formula & symmetry & case & functional & remark & avg. 1NN radial relaxation around the defect (+ outward, − inward) [Å] & maximum displacement of a host atom from its unrelaxed position [Å] \\
\hline
InGa4Al2Sb7 & P1, #1 & neutral Sb vacancy (VSb) (site 2 of 7), 28-atom cell & DFT-PBE & - & -0.336 & 0.931 \\
ordered Ga0.2Al0.8P & Cm, #8 & neutral Al vacancy (VAl) (site 3 of 4), 30-atom cell & DFT-PBE & - & -0.072 & 0.114 \\
Ru3Cu3Al2 & R-3m, #166 & neutral Cu vacancy (VCu) (next to 2 Cu and 6 Ru), 32-atom cell & DFT (LDA) & - & -0.075 & 0.225 \\
W2MoCrN4 & P3m1, #156 & neutral Cr-on-Mo antisite defect (CrMo), 32-atom cell & DFT-PBE & doubtful & -0.026 & 0.053 \\
3R-tungsten disulphide & R3m, #160 & neutral S vacancy (VS) (site 2 of 2), 36-atom cell & PBE+D3(BJ) & - & -0.024 & 0.086 \\
Cu6SnGe & Pmm2 & neutral Sn-on-Ge antisite, 32-atom cell & DFT-PBEsol & - & 0.063 & 0.077 \\
In5P2As3 & Cm & neutral As vacancy (site 1 of 3), 30-atom cell & DFT-PBEsol & - & -0.326 & 0.424 \\
HfZrNb2O8 & Pmm2, #25 & neutral Nb vacancy (VNb), 24-atom cell & DFT-PBEsol & - & 0.240 & 0.533 \\
WTaN2 & P-6m2, #187 & neutral W vacancy (VW), 36-atom cell & DFT-PBEsol & - & 0.055 & 0.122 \\
ordered Ge0.25Si0.75 & R3m, #160 & neutral Si vacancy (VSi) (next to 1 Ge and 3 Si), 28-atom cell & DFT-PBEsol & - & -0.252 & 0.425 \\
wurtzite CdS & P63mc & neutral Cd vacancy, 36-atom cell & DFT-PBEsol & - & -0.113 & 0.161 \\
SnMo3S8 & P-6m2, #187 & neutral S-on-Mo antisite defect (SMo) (site 2 of 2), 36-atom cell & PBE+D3(BJ) & - & 0.070 & 0.114 \\
Cu8Sb3As & P4mm & neutral Cu vacancy (site 3 of 6), 24-atom cell & DFT-PBEsol & - & -0.037 & 0.092 \\
HfTiO4 & I-4m2 & neutral Ti vacancy, 30-atom cell & DFT-r2SCAN & - & 0.175 & 0.820 \\
Hf2TiN3 & P-3m1, #164 & neutral Hf vacancy (VHf) (site 1 of 2), 48-atom cell & DFT-PBE & - & 0.080 & 0.111 \\
NaCl-type thallous iodide & - & neutral I vacancy (VI), 32-atom cell & DFT-PBE & - & 0.087 & 0.087 \\